{"compound": "HgZn5S6", "space_group": "P3m1", "system": "Bi substituting for S (site 5 of 6), 1 in 24", "method": "BEEF-vdW", "remark": "doubtful: it includes the strain energy of another functional's geometry", "substitution energy E_sub [eV]": 3.5}